First-principles data

| Crystal | Symmetry | Case | Functional | Remark | Result |
|---|---|---|---|---|---|
| rhombohedral Li2TiWO6 | R3 | vanadium atom occupying a W lattice site, on 1 of 4 sublattice sites | PBE | doubtful | net spin moment of the cell 0.942 μB; largest spin moment on one atom 0.120 μB |
| alpha-BeCl2 | - | point defect Se_{Cl}, on 1 of 20 sublattice sites | LDA | - | net spin moment of the cell 1 μB; largest spin moment on one atom 0.362 μB |
| monoclinic Na2Be2O3 | P21/c | point defect Hg_{Na}, on 1 of 8 sublattice sites | r2SCAN | - | net spin moment of the cell 1 μB; largest spin moment on one atom 0.164 μB |
| tetragonal Y2Sc2InN5 | I4/mmm | point defect C_{N} (next to 1 In, 4 Sc and 1 Y), C doping level: 4% | PBEsol | doubtful: the moment doesn't fit the electron count, so bands are partly filled on this k-mesh | net spin moment of the cell 0.557 μB; largest spin moment on one atom 0.094 μB |
| rhombohedral MgNiO2 | R-3m | point defect Vac_{Mg}^0, periodic cell with 28 atoms | PBE+U | - | net spin moment of the cell 12 μB; largest spin moment on one atom 1.691 μB |
| ZrSn3S4Se4 | P3m1 | Bi substituting for S (site 1 of 4), 1 in 12 | LDA | doubtful | net spin moment of the cell 0.000 μB; largest spin moment on one atom 0.000 μB |
| Na3Cl2I | P-3m1 | S substituting for I, 1 in 4 | PBE | doubtful | net spin moment of the cell 0.999 μB |
| rhombohedral ordered Mg0.4Zn0.6O | R3m | point defect N_{O} (site 4 of 5), N doping level: 20% | PBE+D3(BJ) | - | net spin moment of the cell 0.966 μB; largest spin moment on one atom 0.970 μB |
| orthorhombic Mg3CdH5F3 | Amm2 | point defect Vac_{H}^0 (site 2 of 2), periodic cell with 24 atoms | mBJ | - | net spin moment of the cell 1 μB; largest spin moment on one atom 0.155 μB |
| trigonal GaAl5N6 | P31m | point defect C_{N} (site 2 of 3), on 1 of 18 sublattice sites | r2SCAN | - | net spin moment of the cell 0.999 μB; largest spin moment on one atom 0.302 μB |
| monoclinic K6BiSbS8 | Cm | point defect Sr_{K} (site 1 of 4), Sr doping level: 8.33% | PBE | doubtful: the moment doesn't fit the electron count, so bands are partly filled on this k-mesh | net spin moment of the cell 0.543 μB; largest spin moment on one atom 0.080 μB |
| Ga3AlN4 | Cmmm | C substituting for N (next to 1 Al and 5 Ga), 25% C | r2SCAN | doubtful | net spin moment of the cell 0.231 μB; largest spin moment on one atom 0.079 μB |
| monoclinic H2MnO2 | C2/m | point defect Vac_{H}^0, periodic cell with 30 atoms | rev-vdW-DF2 | - | net spin moment of the cell 1 μB; largest spin moment on one atom 4.471 μB |
| rhombohedral Cd5S3SeTe | R3m | point defect As_{Te}, on 1 of 4 sublattice sites | PW91 | doubtful: the moment doesn't fit the electron count, so bands are partly filled on this k-mesh | net spin moment of the cell 0.556 μB; largest spin moment on one atom 0.207 μB |
| rhombohedral ScGa2AlO6 | R3 | point defect Vac_{Ga}^0 (site 2 of 2), periodic cell with 40 atoms | PBEsol | - | net spin moment of the cell 2.999 μB; largest spin moment on one atom 0.294 μB |
| hexagonal SiO2 | P6322 | point defect Vac_{Si}^0, periodic cell with 36 atoms | PBE | - | net spin moment of the cell 3.998 μB; largest spin moment on one atom 0.767 μB |
| trigonal Cs5RbCl6 | P-3m1 | point defect S_{Cl} (site 3 of 3), on 1 of 18 sublattice sites | PBEsol | - | net spin moment of the cell 1 μB |
| Pb2F2ClBr | P4mm | S substituting for Cl, 1 in 4 | PBE | - | net spin moment of the cell 1 μB; largest spin moment on one atom 0.689 μB |
| Ru2GeSi | P21 | Mn substituting for Ru (next to 3 Ge, 6 Ru and 4 Si), 1 in 16 | PBE | doubtful: the moment doesn't fit the electron count, so bands are partly filled on this k-mesh | net spin moment of the cell 1.616 μB; largest spin moment on one atom 1.989 μB |
| Cd6S5Se | P3m1 | As substituting for Se, 1 in 4 | PBE | doubtful: the moment doesn't fit the electron count, so bands are partly filled on this k-mesh | net spin moment of the cell 0.557 μB; largest spin moment on one atom 0.338 μB |
| Pb2ZrTiO6 | P4mm | Bi substituting for Zr, 1 in 4 | PBEsol | - | net spin moment of the cell 1 μB; largest spin moment on one atom 0.179 μB |
| chalcopyrite In0.5Ga0.5P | - | point defect Fe_{Ga}, on 1 of 8 sublattice sites | LDA | doubtful: the moment doesn't fit the electron count, so bands are partly filled on this k-mesh | net spin moment of the cell 3.591 μB; largest spin moment on one atom 2.699 μB |
| orthorhombic HfSnZr2O6S2 | Fmm2 | point defect Cu_{Zr}, on 1 of 4 sublattice sites | PBEsol | - | net spin moment of the cell 1 μB; largest spin moment on one atom 0.500 μB |
| Hf5S8Se2 | P-3m1 | I substituting for Se, 1 in 6 | PBE+D3(BJ) | doubtful | net spin moment of the cell 0.445 μB; largest spin moment on one atom 0.064 μB |
| MgCdSe2 | P3m1 | neutral H interstitial, 36-atom cell | PBE+D3(BJ) | doubtful: the moment doesn't fit the electron count, so bands are partly filled on this k-mesh | net spin moment of the cell 0.750 μB; largest spin moment on one atom 0.220 μB |
| K2Pb2Si2O7 | P-3 | P substituting for O (2-fold site), 1 in 14 | PBE | doubtful: the moment doesn't fit the electron count, so bands are partly filled on this k-mesh | net spin moment of the cell 0.500 μB; largest spin moment on one atom 0.151 μB |
| Al3NO3 | R-3m | neutral Al vacancy (next to 1 N and 3 O), 28-atom cell | revPBE+D3 | - | net spin moment of the cell 3 μB; largest spin moment on one atom 0.987 μB |
| orthorhombic GaScAl2O6 | Imm2 | point defect N_{O} (next to 2 Al and 1 Sc), on 1 of 24 sublattice sites | PBEsol | - | net spin moment of the cell 1.001 μB; largest spin moment on one atom 0.508 μB |
| trigonal H2NiO2 | P-3m1 | point defect N_{O}, 5.56% N-doped, under +0.75% (0001) epitaxial strain | LDA | - | net spin moment of the cell 17 μB; largest spin moment on one atom 1.573 μB |
| trigonal ordered MoS0.5Se1.5 | P-3m1 | point defect Nb_{Mo} (next to 3 S and 3 Se), on 1 of 12 sublattice sites | PBE | doubtful | net spin moment of the cell 0.000 μB; largest spin moment on one atom 0.000 μB |
| triclinic Bi3SbSe3Te3 | P1 | point defect Ti_{Bi} (site 1 of 3), on 1 of 9 sublattice sites | r2SCAN+D3(BJ) | - | net spin moment of the cell 1 μB; largest spin moment on one atom 0.838 μB |
| tetragonal NbCoSn | I-4m2 | point defect Pt_{Co}, (001)-oriented, in-plane biaxial strain of -1.5%, 1 of 8 sites doped | WC | doubtful | net spin moment of the cell 0.472 μB; largest spin moment on one atom 0.066 μB |